DFT results

compound  space group  method  −ΔE_RPA for O₂ uptake [eV per molecule]
CaAg₂Te₂ (calcium silver telluride)  P3̄m1  the RPA on a reaction (on r2SCAN's orbitals)  5.52
MgTiN₂ (magnesium titanium nitride)  R3̄m  the RPA on a reaction (on r2SCAN's orbitals)  7.90